Co4HfZrSi4 in C2/m, +2% biaxial strain in the (010) plane, other dimensions held by r²SCAN -> mean distance to the nearest neighbour 2.374 Å, shortest distance from Zr to its first shell of neighbours 2.908 Å, longest distance from Zr to its first shell of neighbours 3.107 Å